* ordered CuAlSe0.5S1.5(20-1) (No. 5), S termination above Al, from the bulk band edges: r2SCAN EA 3.64 eV
* BaCuV2O7(101) (No. 62), 2 O termination above Cu, V, 2 O and 2 O, from the bulk band edges: r2SCAN EA 6.16 eV
* Cu2CdSiSe3S (Cm), (001) surface, ending in half a plane of Cu over 2 Se, from the bulk band edges: r2SCAN EA 3.86 eV
* NaPTeO5(10-1) (No. 2), Na termination above O, from the bulk band edges: HSE06 EA 0.45 eV
* Ba3SiO (Pnma), (010) surface, ending in half a plane of Ba over O, from the bulk band edges: HSE06 EA 1.13 eV
* Ga2Si2O7(001) (No. 14), a half layer of O termination above GaO, from the bulk band edges: HSE06 EA 4.29 eV
* C14H8N2O6U(101) (No. 2), a half layer of O2H2 termination above 2 H, from the bulk band edges: HSE06 EA 3.67 eV
* BiF3(10-10) (No. 165), F termination above BiF, F, F and BiF, from the bulk band edges: HSE06 EA 1.75 eV
* ZnTiN2(102) (No. 122), ZnTiN2 termination above ZnTiN2, from the bulk band edges: HSE06 EA 2.50 eV
* beta-MnB4O7(010), O termination above 2 B, Mn, 4 O and 2 O, from the bulk band edges: HSE06 EA 0.30 eV
* YScTe3(10-1) (No. 11), Te termination above Te and Sc, from the bulk band edges: HSE06 EA 4.41 eV
* Ca4RuO6(10-11) (No. 167), Ca termination above O, from the bulk band edges: HSE06 EA 2.03 eV
* Ba3AgBiO6(01-12) (No. 167), a half layer of Bi termination above O, from the bulk band edges: HSE06 EA 2.32 eV
* Sr2Ca2SbAsO(210) (No. 107), Sr2Ca2SbAsO termination above Sr2Ca2SbAsO, from the bulk band edges: r2SCAN+rVV10 EA 2.21 eV
* Cu2Fe2Ge4O13(100) (No. 11), O termination above a half layer of Ge, 2 O, a half layer of Ge, a half layer of Ge and Ge, from the bulk band edges: HSE06 EA 4.80 eV
* Gd6MoO12 (R-3), (0001) surface, ending in 3 O over 3 O and 3 Gd, from the bulk band edges: HSE06 EA 3.28 eV
* CsNH2SO3(100) (No. 14), O termination above Cs, from the bulk band edges: HSE06 EA 0.29 eV
* SrCu2O3(001) (No. 65), a half layer of Sr termination above Cu2O3, from the bulk band edges: r2SCAN EA 0.90 eV
* cotunnite-type PbBr2(100), Br termination above Br and Pb, from the bulk band edges: HSE06 EA 3.66 eV
* Ba4Mg(CN2)4F2(001) (No. 14), BaN2 termination above C, from the bulk band edges: r2SCAN EA 0.25 eV
* YOF(100) (No. 62), F termination above Y, from the bulk band edges: HSE06 EA -0.83 eV
* AgCd2GaSe4(101) (No. 121), a half layer of Ag termination above Se, from the bulk band edges: r2SCAN+rVV10 EA 4.84 eV
* ordered In0.5Al0.5Sb(001) (No. 115), a half layer of In termination above Sb, from the bulk band edges: r2SCAN+rVV10 EA 3.57 eV
* 2H delafossite YCuO2(10-10), CuO2 termination above 2 Y, from the bulk band edges: r2SCAN EA 2.13 eV
* CaZn2Sb2(0001) (No. 164), Zn termination above Sb, from the bulk band edges: HSE06 EA 3.89 eV
* BaNiF4 (Cmc21), (110) surface, ending in F over Ba, from the bulk band edges: r2SCAN+U EA 1.05 eV
* gunningite (ZnSO4·H2O), (010) surface, 2 O termination above 2 H, from the bulk band edges: HSE06 EA 2.84 eV
* NaDyNiWO6(100) (No. 4), O termination above O, O and Dy, from the bulk band edges: HSE06 (remark: 4f levels left out) EA 2.75 eV
* clinoenstatite (MgSiO3), (100) surface, a half layer of Mg termination above O, from the bulk band edges: HSE06 EA -0.01 eV
* Rb2PtI6(110) (No. 225), 2 I termination above Rb2PtI2, from the bulk band edges: r2SCAN+rVV10 EA 5.54 eV
* Bi2O2Se(110) (No. 15), Se termination above Bi, from the bulk band edges: HSE06 EA 3.73 eV
* Al2SeO6(001) (No. 58), a half layer of SeO2 termination above 2 O, from the bulk band edges: r2SCAN EA 4.99 eV